According to WC, aluminum incorporated on the germanium sublattice in A15 Mo3Ge (#223) (Al doping level: 25%) has an average DOS within approximately ±0.4 eV of the Fermi level of 0.505 states/eV per atom.